{"formula": "2-fold supercell of the Σ11(113) copper grain boundary with one atom removed from the small-volume site", "xc": "LDA (SIESTA, unrelaxed, minimal basis)", "area-specific resistance [fΩ m²]": 0.234}